Calculated properties

| formula | system | method | remark | binding energy (positive if bound) relative to interstitial F 8.0 Å into the In0.5Ga0.5As (Fermi level at mid-gap of In0.5Ga0.5As) [eV] | binding energy (positive if bound) relative to interstitial F 8.0 Å into the In0.5Ga0.5As (Fermi level at the CBM of In0.5Ga0.5As) [eV] |
|---|---|---|---|---|---|
| As dangling bond (back-bonded to two Ga and one In) with added F near the Al2O3/In0.5Ga0.5As(110) interface | 1.0 Å deep in In0.5Ga0.5As from interface 2, the bottom (110) face of In0.5Ga0.5As in contact with Al2O3 | r²SCAN | one site in one model; the site was built around H, so may be tight; a lower structure may be missing; the passivant doesn't stay bonded at the defect; the defect moves or rebonds away from this site; not checked against measurements | 0.13 | 0.13 |